{"compound": "BaPbSn2O6", "space_group": "P4/mmm", "method": "DFT-LDA", "elastic stiffness c33 [GPa]": 314.5, "elastic stiffness c44 [GPa]": 88.80, "VRH Poisson's ratio": 0.264, "longitudinal sound speed in the polycrystalline material [km/s]": 5.979, "transverse elastic wave velocity in the polycrystal [km/s]": 3.387, "elastic-constant Debye temperature T_D [K]": 471.1}
{"compound": "monoclinic BaNaAgSnSe4", "space_group": "C2", "system": "at 2 GPa", "method": "r²SCAN", "computed lowest direct bandgap [eV]": 1.420}
{"compound": "ZrTi3O8", "space_group": "Cm", "system": "+1.5% shear strain between [001] and [010]", "method": "PET-OMAD-S+D3(BJ) (machine-learned potential)", "strain-induced change in total energy [meV per atom]": 0.383, "shear component of the stress tensor [GPa]": 0.721}
{"compound": "hexagonal Zr6TiTe2", "space_group": "P-62m", "method": "DFT-LDA", "ΔH_f [eV/atom]": -0.50}